DFT results

[r2SCAN] Mo3Si (trimolybdenum silicide) (Pm-3n), Cr3Si-type, uniaxial tension along [110], other stress components relaxed (remark: past the first instability in r2SCAN): minimum Mo–Si distance at maximum stress among atoms that are neighbors in the unstrained crystal = 2.57 Å, d_max(Mo–Si) at peak stress over pairs that are neighbors at zero strain = 3.38 Å, smallest molybdenum–molybdenum separation at maximum stress between atoms that were neighbours at zero strain = 2.33 Å, maximum Mo-Mo distance at maximum stress among pairs that are neighbors at zero strain = 2.70 Å